DFT results

- Sr3Rh7Sn2 (R-3m): r2SCAN V_zz at the Sn nucleus -21.1 ×10²¹ V/m², EFG asymmetry (Sn) 0.00
- Pt3 Se4 (Fd3̄m): r2SCAN elastic tensor component C11 159 GPa, elastic tensor component C12 97.5 GPa, elastic tensor component C44 32.7 GPa
- Y4SbTe2Se (P2/m): r2SCAN+rVV10 elastic tensor component C44 58.5 GPa, elastic tensor component C55 57.4 GPa, elastic tensor component C66 39.5 GPa, elastic tensor component C15 -24.2 GPa, elastic tensor component C25 25.5 GPa, elastic tensor component C35 0.7 GPa
- Fe1 Rh1 Si2 Y1 (I4̄m2): r2SCAN incompressibility 134 GPa
- Ag1 Sn4 Sr2 Zn3 (P4̄m2): r2SCAN average Bader charge of Sr 1.41 e, average Bader charge of Ag -0.44 e, average Bader charge of Zn -0.14 e, average Bader charge of Sn -0.49 e
- Na2 Sr2 Tl1 (I4/mmm): r2SCAN CIELAB lightness L* 85, redness (a*) 0.00, color parameter b* 12, chroma C* 12
- F13 H4 P1 Sr2 (P4₁22): r2SCAN elastic tensor component C11 54.7 GPa, elastic tensor component C12 24.0 GPa, elastic tensor component C13 24.0 GPa, elastic tensor component C33 70.8 GPa, elastic tensor component C44 17.3 GPa, elastic tensor component C66 13.9 GPa
- Cu1 Pd6 Pt2 (C2/m): r2SCAN N(E_F) including spin-orbit coupling 1.21 per eV per atom
- C10H6Cl6N2Zn (P-4b2): r2SCAN+rVV10 volume 13.4 Å3/atom
- LiMnPuO6 (P-31c): r2SCAN shifted to the HSE06 gap refractive index for 589 nm light polarised normal to the c axis 2.83, index of refraction along c at a wavelength of 589 nm 2.32
- Ag1 Be1 O4 P1 (I4̄): r2SCAN electron effective mass in the ab plane 0.53 m_e, electron m* (∥ c) 0.55 m_e
- Bi1 F8 Ta1 (P2₁/m): r2SCAN+rVV10 elastic tensor component C46 -2.2 GPa